Simulation summary

## monoclinic CdHgSb4S8 in C2/m
PET-OMat-S+D3(BJ) (machine-learned potential) results
compression modulus: 35 GPa

## Ti4GeC2Sb in P-6m2
DFT-PBEsol results
compression modulus: 158 GPa

## orthorhombic CdZn3Te2Se2 in Pmm2
Stillinger-Weber (force field) results
compression modulus: 64 GPa

## Na2AgCl3 in Immm
PET-OMat-S+D3(BJ) (machine-learned potential) results
compression modulus: 34 GPa